Simulation summary

| Formula | Space group | System | Functional | Result |
|---|---|---|---|---|
| tetragonal IrRh2Co5 | #139 | - | PBEsol+DMFT | largest lasting moment of a d shell in the paramagnet 1.141 μB; largest instantaneous moment of a d shell 1.754 μB; mass enhancement of the quasiparticles 2.249 |
| tetragonal Sr2Ti2AsSbOF2 | #107 | (100) face, 6.1 Å film | DFT-PBEsol | computed band gap 0.00 eV |
| rhombohedral Ba2AuCu | #160 | (11-20) face, 4.5 Å film | SevenNet-0 (machine-learned potential) | surface energy 0.33 J/m² |
| hexagonal LaZnSn | #194 | Hf_{La} center (site 1 of 2), 1 in 12 | HSEsol | density of states within about 0.4 eV of the Fermi level 0.240 states/eV per atom |